LAK on r2SCAN geometries gives an O atom (bonded to 1 Ga and 3 Zn; 2.84 Å from the defect) at an O vacancy holding one H (charge -1; as H on metal; the missing O was bonded to 2 Ga and 1 Zn; nearest metals Ga at 1.6 Å, Ga at 1.7 Å, Zn at 2.1 Å, Zn at 2.6 Å and Zn at 3.5 Å) in amorphous Ga-Zn oxide (Ga:Zn = 1:2) (remark: such values missed their lab check; a learned potential made the glass; metals trap two of the electrons, and in HSE06 such forms are almost never as stable as charge +1) a ¹⁷O NMR quadrupolar coupling parameter C_Q of 1.73 MHz. LAK on r2SCAN geometries predicts that an O atom (bonded to 1 Ga and 2 Zn; 3.78 Å from the defect) at an O vacancy holding one H (charge +1; as H on metal; the missing O was bonded to 2 Ga and 1 Zn; nearest metals Ga at 2.0 Å, Ga at 2.0 Å, Zn at 2.9 Å, Ga at 3.2 Å and Ga at 3.3 Å) in amorphous In-Ga-Zn oxide (In:Ga:Zn = 1:3:2) (remark: such values missed their lab check; a learned potential made the glass) has a ¹⁷O NMR quadrupolar coupling parameter C_Q of 4.67 MHz. LAK on r2SCAN geometries gives an O atom (bonded to 2 Ga and 1 Zn; 3.43 Å from the defect) at an O vacancy (charge +2; the missing O was bonded to 2 Ga and 1 Zn; nearest metals Ga at 2.3 Å, Ga at 2.8 Å, Zn at 3.4 Å and In at 4.0 Å) in low-density amorphous structure of InGaZnO₄ at 5.24 grams per cubic centimetre (remark: such values missed their lab check; a learned potential made the glass) a ¹⁷O NMR quadrupolar coupling parameter C_Q of 3.64 MHz. r2SCAN with semicore states gives an O atom (bonded to 3 In and 1 Ga at 1.97 to 2.22 Å) in amorphous In-Ga-Zn oxide (In:Ga:Zn = 2:1:1) (defect-free, quenched sample 6) (remark: such values missed their lab check; a learned potential made the glass) a ¹⁷O NMR quadrupolar coupling parameter C_Q of 3.52 MHz. r²SCAN predicts that an O atom (neighbours Zn at 1.87 Å (which has 4 O), In at 2.05 Å (5 O), In at 2.07 Å (6 O); 2.4 Å from the defect) at interstitial H (charge -1; as H on metal; nearest metals Ga at 1.6 Å, Zn at 2.1 Å, In at 2.7 Å, Zn at 3.2 Å and Ga at 3.3 Å) in amorphous multicomponent oxide with In, Ga and Zn cations in a mole ratio of 1:3:6 (remark: such values missed their lab check; a learned potential made the glass; usually not the lowest form at this charge; includes a lasting rearrangement of the glass) has a ¹⁷O NMR quadrupolar coupling parameter C_Q of 4.66 MHz and an electric field gradient asymmetry parameter of 0.24. LAK on r2SCAN geometries gives an O atom (bonded to 1 In and 3 Zn; 3.23 Å from the defect) at interstitial H (charge -1; as H on metal; nearest metals Zn at 1.7 Å, Zn at 1.7 Å, Zn at 2.9 Å, In at 2.9 Å and Zn at 3.1 Å) in amorphous indium-zinc oxide (1:3 In:Zn) (remark: such values missed their lab check; a learned potential made the glass; usually not the lowest form at this charge) a ¹⁷O NMR quadrupolar coupling parameter C_Q of 4.29 MHz. r2SCAN with semicore states predicts that an O atom (bonded to 2 In, 1 Ga and 1 Zn at 1.91 to 2.28 Å) in amorphous multicomponent oxide with In, Ga and Zn cations in a mole ratio of 3:1:2 (quenched, defect-free, sample ID 3) (remark: such values missed their lab check; a learned potential made the glass) has a ¹⁷O NMR quadrupolar coupling parameter C_Q of -1.26 MHz. r²SCAN predicts that an O atom (bonded to 4 Zn; 3.03 Å from the defect) at an O vacancy (charge +2; the missing O was bonded to 1 In and 3 Zn; nearest metals In at 2.3 Å, Zn at 2.4 Å, Zn at 2.5 Å, Zn at 2.7 Å and Zn at 3.3 Å) in amorphous In-Zn oxide (In:Zn = 1:2) (remark: such values missed their lab check; a learned potential made the glass) has a ¹⁷O NMR quadrupolar coupling parameter C_Q of 2.41 MHz and an electric field gradient asymmetry parameter of 0.44. r²SCAN predicts that an O atom (bonded to 1 In and 2 Ga; 2.76 Å from the defect) at an O vacancy holding two H (charge +2; as one H on metal and a hydroxyl; the missing O was bonded to 1 In and 2 Ga; nearest metals Ga at 1.6 Å, Ga at 2.0 Å, In at 2.6 Å, Ga at 3.2 Å and Ga at 3.3 Å) in amorphous multicomponent oxide with In, Ga and Zn cations in a mole ratio of 1:4:1 (remark: such values missed their lab check; a learned potential made the glass) has a ¹⁷O NMR quadrupolar coupling parameter C_Q of 5.28 MHz and an electric field gradient asymmetry parameter of 0.24. LAK on r2SCAN geometries predicts that an O atom (bonded to 4 In; 3.80 Å from the defect) at interstitial H (charge -1; as a hydroxyl; nearest metals Ga at 2.4 Å, In at 2.6 Å, In at 2.6 Å, Ga at 2.8 Å and In at 2.9 Å) in amorphous indium-gallium oxide (2:1 In:Ga) (remark: such values missed their lab check; a learned potential made the glass; metals trap two of the electrons, and in HSE06 such forms are almost never as stable as charge +1) has a ¹⁷O NMR quadrupolar coupling parameter C_Q of 1.60 MHz. r²SCAN predicts that an O atom (bonded to 1 In, 1 Ga and 1 Zn; 2.66 Å from the defect) at interstitial H (charge -1; as H on metal; nearest metals Zn at 1.7 Å, Zn at 1.7 Å, Ga at 2.5 Å, Zn at 3.0 Å and Ga at 3.2 Å) in amorphous multicomponent oxide with In, Ga and Zn cations in a mole ratio of 1:1:2 (remark: such values missed their lab check; a learned potential made the glass; usually not the lowest form at this charge) has a ¹⁷O NMR quadrupolar coupling parameter C_Q of 5.28 MHz and an electric field gradient asymmetry parameter of 0.47. r2SCAN with semicore states gives an O atom (bonded to 3 Ga at 1.87 to 1.98 Å) in amorphous indium-gallium oxide (1:5 In:Ga) (quenched, defect-free, sample ID 2) (remark: such values missed their lab check; a learned potential made the glass) a ¹⁷O NMR quadrupolar coupling parameter C_Q of 4.72 MHz. HSE06 on r2SCAN geometries gives an O atom (bonded to 1 In and 2 Ga at 1.86 to 2.15 Å) in amorphous In-Ga oxide (In:Ga = 1:1) (defect-free, quenched sample 4) (remark: such values missed their lab check; a learned potential made the glass) a ¹⁷O NMR quadrupolar coupling parameter C_Q of 4.39 MHz. LAK on r2SCAN geometries predicts that an O atom (bonded to 4 In; 1.79 Å from the defect) at an O vacancy (charge +2; the missing O was bonded to 2 In and 2 Zn; nearest metals In at 2.0 Å, Zn at 2.4 Å, In at 2.7 Å, Zn at 2.8 Å and In at 3.4 Å) in amorphous In-Ga-Zn oxide (In:Ga:Zn = 4:1:1) (remark: such values missed their lab check; a learned potential made the glass; includes a lasting rearrangement of the glass) has a ¹⁷O NMR quadrupolar coupling parameter C_Q of 3.56 MHz. LAK on r2SCAN geometries predicts that an O atom (bonded to 2 Ga and 2 Zn; 2.74 Å from the defect) at interstitial H (charge -1; as H on metal; nearest metals Zn at 1.7 Å, Zn at 1.8 Å, Ga at 2.5 Å, Zn at 3.1 Å and Ga at 3.3 Å) in amorphous gallium-zinc oxide (1:1 Ga:Zn) (remark: such values missed their lab check; a learned potential made the glass; usually not the lowest form at this charge; the sign means little, as η is near 1) has a ¹⁷O NMR quadrupolar coupling parameter C_Q of 3.60 MHz. r²SCAN predicts that an O atom (bonded to 3 In and 1 Ga at 2.01 to 2.20 Å) in amorphous multicomponent oxide with In, Ga and Zn cations in a mole ratio of 10:1:1 (quenched, defect-free, sample ID 3) (remark: such values missed their lab check; a learned potential made the glass) has a ¹⁷O NMR quadrupolar coupling parameter C_Q of -1.94 MHz and an electric field gradient asymmetry parameter of 0.89.